First-principles data

Calculations on Hf4RuRh3 in P4/mmm with DFT (r2SCAN) yield an average QTAIM atomic volume of Hf of 13.2 Å^3, an average QTAIM atomic volume of Ru of 21.3 Å^3 and an average QTAIM atomic volume of Rh of 21.0 Å^3.

Calculations on intermetallic Sc6AuAl5 in Cmmm with DFT (r2SCAN) yield an average QTAIM atomic volume of Sc of 12.3 Å^3, an average QTAIM atomic volume of Au of 29.6 Å^3 and an average QTAIM atomic volume of Al of 25.8 Å^3.